DFT results

1. Pt<sub>6</sub>Ti<sub>2</sub>B [Fm-3m]: PBEsol+DMFT highest long-lived on-site d-electron moment in the paramagnetic (PM) phase 0.647 Bohr magnetons, max. instantaneous d moment 1.662 Bohr magnetons, quasiparticle mass enhancement 1.288
2. Ni<sub>2</sub>Au<sub>7</sub> [P-31m]: PBEsol+DMFT highest long-lived on-site d-electron moment in the paramagnetic (PM) phase 0.534 Bohr magnetons, max. instantaneous d moment 1.017 Bohr magnetons, quasiparticle mass enhancement 2.676
3. Pt<sub>3</sub>Fe<sub>8</sub>Mn [P2/m]: PBEsol+DMFT (remark: not the ground state) highest long-lived on-site d-electron moment in the paramagnetic (PM) phase 3.087 Bohr magnetons, max. instantaneous d moment 3.383 Bohr magnetons
4. Au<sub>5</sub>PtPdFe [Pmm2]: PBEsol+DMFT (remark: not the ground state) highest long-lived on-site d-electron moment in the paramagnetic (PM) phase 2.812 Bohr magnetons, max. instantaneous d moment 2.890 Bohr magnetons
5. Co<sub>2</sub>Ca<sub>2</sub>N<sub>3</sub> [C2/m], pressure: 5 GPa: PBEsol+DMFT highest long-lived on-site d-electron moment in the paramagnetic (PM) phase 0.435 Bohr magnetons, max. instantaneous d moment 1.645 Bohr magnetons, quasiparticle mass enhancement 1.540
6. InRh<sub>2</sub>Fe [P4/mmm]: PBEsol+DMFT highest long-lived on-site d-electron moment in the paramagnetic (PM) phase 2.979 Bohr magnetons, max. instantaneous d moment 3.109 Bohr magnetons
7. delta-VN, pressure: 16 GPa: PBEsol+DMFT highest long-lived on-site d-electron moment in the paramagnetic (PM) phase 0.315 Bohr magnetons, max. instantaneous d moment 1.749 Bohr magnetons, quasiparticle mass enhancement 1.473
8. HfFe4Cu [F-43m]: PBEsol+DMFT highest long-lived on-site d-electron moment in the paramagnetic (PM) phase 1.350 Bohr magnetons, max. instantaneous d moment 2.163 Bohr magnetons, quasiparticle mass enhancement 3.138
9. ZnCuIrRu [F-43m]: PBEsol+DMFT highest long-lived on-site d-electron moment in the paramagnetic (PM) phase 0.275 Bohr magnetons, max. instantaneous d moment 1.554 Bohr magnetons, quasiparticle mass enhancement 1.179
10. Sn<sub>2</sub>AgNi<sub>4</sub>Sb [I4/mmm]: PBEsol+DMFT highest long-lived on-site d-electron moment in the paramagnetic (PM) phase 0.063 Bohr magnetons, max. instantaneous d moment 0.942 Bohr magnetons, quasiparticle mass enhancement 1.236
11. RhAsS [Pmn21]: PBEsol+DMFT highest long-lived on-site d-electron moment in the paramagnetic (PM) phase 0.043 Bohr magnetons, max. instantaneous d moment 1.178 Bohr magnetons
12. CuCo<sub>7</sub>N<sub>2</sub> [P4/mmm]: PBEsol+DMFT highest long-lived on-site d-electron moment in the paramagnetic (PM) phase 1.750 Bohr magnetons, max. instantaneous d moment 1.936 Bohr magnetons
13. GaNi<sub>2</sub>Co [P4/mmm], biaxially strained by -1% in the (001) plane: PBEsol+DMFT highest long-lived on-site d-electron moment in the paramagnetic (PM) phase 1.066 Bohr magnetons, max. instantaneous d moment 1.631 Bohr magnetons, quasiparticle mass enhancement 2.685
14. Ba2Rh2Zn [R-3m]: PBEsol+DMFT highest long-lived on-site d-electron moment in the paramagnetic (PM) phase 0.083 Bohr magnetons, max. instantaneous d moment 1.055 Bohr magnetons, quasiparticle mass enhancement 1.099
15. FeIr<sub>2</sub>Nb [Cmcm]: PBEsol+DMFT highest long-lived on-site d-electron moment in the paramagnetic (PM) phase 0.628 Bohr magnetons, max. instantaneous d moment 1.899 Bohr magnetons, quasiparticle mass enhancement 1.483
16. TiV3In2Ge2 [P3m1]: PBEsol+DMFT highest long-lived on-site d-electron moment in the paramagnetic (PM) phase 0.623 Bohr magnetons, max. instantaneous d moment 2.080 Bohr magnetons, quasiparticle mass enhancement 1.538